## gas-phase reaction Si(CH3)2(N(CH3)2)2 + Si(NH2)(OSiH3)3 → Si(CH3)2(NH2)(N(CH3)2) + Si(OSiH3)3(N(CH3)2), second reactant: a molecular model of an amino group on oxide; surface modeled: silicon oxynitride
ωB97M-V//ωB97X-D3(BJ) results
remark: not checked against measurements
Δ$_r$H(298 K): -0.3 kJ/mol
reaction free energy ΔG at 100 °C and 1 bar: -2.3 kJ/mol
reaction free energy ΔG at 200 °C and 1 bar: -3.1 kJ/mol
reaction free energy ΔG at 300 °C and 1 bar: -3.9 kJ/mol
reaction free energy ΔG at 400 °C and 1 bar: -4.7 kJ/mol

## fluorinated α-Al2O3(0001), with 15.3 F per nm², ligand transfer F* + AlH(CH3)2 → H* + AlF(CH3)2, which hands H to a top Al atom (originally bonded to 3 O and 3 F), 1.37 nm² cell
transition-state theory on RPBE//r2SCAN+rVV10 results
remark: r2SCAN+rVV10 missed its lab check on barriers; a lower path may exist
base-10 logarithm of the forward rate per unoccupied site in s⁻¹, from the gas at 1 Torr, 150 °C: -25.4
base-10 logarithm of the forward rate per unoccupied site in s⁻¹, from the gas at 1 Torr, 250 °C: -20.4
base-10 logarithm of the forward rate per unoccupied site in s⁻¹, from the gas at 1 Torr, 350 °C: -16.9

## non-crystalline In–Ga–Zn oxide with [In]:[Ga]:[Zn] = 2:1:2, Zn atom (bonded to 4 O at 1.91 to 2.02 Å) (the highest in coupling of 3 such), quenched structure 6, no defects
r2SCAN with semicore states results
remark: such values missed their lab check; a learned potential made the glass
⁶⁷Zn quadrupole coupling constant (C_Q): 17.3 MHz

## wurtzite AlN, Ge-H pair (Ge$_{Al}$–H$_{i}$), charge +1, spin 1/2, about Cs symmetry, nucleus: N with 4 Al at 1.88 to 1.90 Å, 2.29 Å from the atom with the most spin, mean of 2 alike
HSE06 results
remark: this charge is never the stable one
principal component of A(¹⁴N) with the smallest absolute value: 5.46 MHz
¹⁴N HFC principal value A$_{ii}$ (second largest in magnitude): 5.53 MHz
¹⁴N hyperfine A-tensor eigenvalue with the largest absolute value: 16.1 MHz
part of the ¹⁴N hyperfine constant a$_{iso}$ due to core-electron spin polarization: -3.23 MHz

## amorphous In-Ga-Zn oxide (In:Ga:Zn = 2:3:1), O atom (bonded to 2 In and 1 Ga at 1.93 to 2.08 Å), defect-free, quenched sample 8
LAK on r2SCAN geometries results
remark: such values missed their lab check; a learned potential made the glass
electric quadrupole coupling constant C_Q of the O-17 nucleus: -4.79 MHz

## cubic GaAs, Zn-vacancy pair (Zn$_{Ga}$–Vac$_{As}$), net magnetization 0 μB (q = +2), 1 μB (q = +1)
HISS results
remark: one charge is never the lowest (negative U); such values missed their lab check
Franck–Condon relaxation energy in charge state +2 after a vertical transition from charge state +1: 0.62 eV
Huang–Rhys factor in charge state +2, starting from the geometry of charge state +1: 45
1D effective phonon energy ħΩ, charge +2, +2/+1 CCD: 14 meV
Franck–Condon relaxation energy in charge state +1 after a vertical transition from charge state +2: 0.37 eV
Huang–Rhys factor in charge state +1, starting from the geometry of charge state +2: 28
1D effective phonon energy ħΩ, charge +1, +2/+1 CCD: 13 meV

## *MoF$_6$ → *MoF$_5$ + *F on Mo(110) predosed with oxygen to 10.7 atoms nm⁻², slab area 1.12 × 10⁻¹⁴ cm² per cell
rev-vdW-DF2 results
remark: this method missed its lab check on clean surfaces' barriers; the layer has a lower arrangement that the search missed; the layer rearranges into a higher form than its reference, and a lower one may exist; any barrier to entering the layer is left out
transition-state level on the energy profile, with the gas-phase reactant as zero: -1.04 eV

## clean tantalum (110) surface, ordered monolayer of the phosphonic acid C6H2F5O3P (R-PO(OH)2 → RPO3H* + ½ H2, R = pentafluorophenyl), coverage 3.26 molecules nm⁻², 2 per surface cell
r2SCAN+rVV10 on rev-vdW-DF2 geometries results
remark: this kind of calculation missed its lab check; such changes were mostly too negative
work function change upon coating: -1.44 eV

## H_O (one H on an O site) in amorphous In-Ga-Sn oxide with In:Ga:Sn = 1:1:1, mean value over the sites
r2SCAN results
remark: a learned potential made the glass; not checked against measurements; the RPA puts such levels lower in energy; some of its traps are shallow in r2SCAN, and may ionise in a larger cell; at some sites another trap is over 1 eV lower
(+/-) defect level below the bottom of the conduction band: -0.90 eV
(+1/-1) charge transition level below the conduction band minimum, after any downhill hop in each charge state: -1.04 eV

## HfZrO4 (space group Pc), S on O's site, on the O site with 2 Hf + 1 Zr neighbours at a mean 2.11 Å, net spin 1 μB at charge +1 and 0 μB at charge 0
HISS results
remark: one charge is never the lowest (negative U); this method missed its lab check
(+/0) defect level above the top of the valence band: 2.03 eV
(+/0) defect level below the bottom of the conduction band: 4.46 eV

## surface step SiH$_4$* + I* ⟶ SiH$_3$* + HI* on Mo$_5$Si$_3$(110) terminated by Si
rev-vdW-DF2 results
remark: the barrier may be too low, as DFT didn't follow the whole path; a much lower path may exist
Si-H bond length in the transition state (breaking bond): 2.04 Å
H-I bond length in the transition state (forming bond): 1.80 Å
abs(ν$_{imag}$) at the TS, rigid slab: 274 cm-1
net adsorbate charge at the transition state from Bader analysis: -0.09 e
ΔE$_{ZPE}$‡ for the forward reaction: -0.11 eV

## complex of one oxygen vacancy and 2 fluorine atoms near the interface of amorphous Al$_2$O$_3$ on single-layer MoS$_2$, 1.5 Å deep in a-Al$_2$O$_3$, measured from interface 1
r2SCAN+rVV10 results
remark: one site in one model; shallow levels aren't counted
stable charge state across the band gap of monolayer MoS$_2$: 0.00 e

## amorphous Ga-Zn oxide (Ga:Zn = 1:2), O atom (neighbours Zn at 1.91 Å (which has 4 O), Zn at 1.96 Å (3 O), Zn at 2.00 Å (4 O), Zn at 2.14 Å (4 O); 2.91 Å from the defect) at an O vacancy (charge +2; the missing O was bonded to 3 Zn; nearest metals Zn at 1.8 Å, Zn at 1.9 Å, Ga at 3.0 Å, Ga at 3.1 Å and Ga at 3.2 Å)
r2SCAN ΔSCF results
remark: not checked against measurements; a learned potential made the glass; includes a lasting rearrangement of the glass; without the cell's charged background, about 0.2 eV higher per unit of positive charge
ΔE$_B$(O 1s) with respect to the pristine-film O average: 0.09 eV

## a-Al$_2$O$_3$/β-Ga$_2$O$_3$($\bar{2}$01), Ga atom (bonded to 1 H at 1.58 Å and 3 O at 1.88 to 1.93 Å; bonded to the added H; 0.2 Å into the β-Ga2O3 from the interface) at interstitial H (charge -1; 1.1 Å into the amorphous Al2O3 from the interface) in a stack
r2SCAN ΔSCF on HSE06 geometries results
remark: atoms' shifts narrowly missed their lab check; one small model of the interface; the glass has partly ordered
Ga 2p binding-energy shift (ΔE$_B$) with respect to the average line in the β-Ga$_2$O$_3$ without the defect: -0.99 eV

## amorphous In-Zn mixed oxide with a molar In-to-Zn ratio of 1:3, H atom (of a hydroxyl; nearest O at 0.982 and 1.98 Å; its O has Zn at 2.07 Å (which has 5 O), Zn at 2.17 Å (4 O), In at 2.21 Å (5 O)) at interstitial H (charge -1; as a hydroxyl; nearest metals In at 2.4 Å, In at 2.5 Å, Zn at 2.6 Å, Zn at 2.8 Å and In at 3.0 Å)
LAK on r2SCAN geometries results
remark: such values missed their lab check, which had only other elements; a learned potential made the glass; it may ionize in a larger cell; metals trap two of the electrons, and in HSE06 such forms are almost never as stable as charge +1
²H quadrupole coupling constant C_Q: 0.245 MHz
η (EFG): 0.11

## OH-covered monoclinic HfO$_2$($\bar{1}$11) (2.3 terminal OH nm⁻², 2.3 bridging OH nm⁻²), band of the O-H stretch of hydrogen-bonded OH bonded to two Hf (the lower in wavenumber of 2 such; one mode per cell) at the reacting site before the step O-H* + O-MoO2Cl* → (O)2MoO2* + HCl (earlier: MoO2Cl2 binds at O-H and loses Cl as HCl), computational cell 1.3 nm² in area
r2SCAN+rVV10 results
remark: such values missed their lab check in r2SCAN+rVV10; other bonds also changed, which the equation doesn't show; rough for a hydrogen-bonded group
anharmonic vibrational frequency in the Morse approximation: 2976 cm-1